Calculated properties

rubidium indium gallium sulfide (Rb2InGaS4) (P2/m) was studied in DFT (PBEsol) (remark: doubtful), where its harmonic mean of the directional hole effective masses equals 0.815 m₀.

Within vdW-DF3-opt2, the Ti-In-Al compound Ti5InAl4 (P4/mmm) is found to have a N(E) within ~0.2 eV of EF of 0.862 states/eV per atom.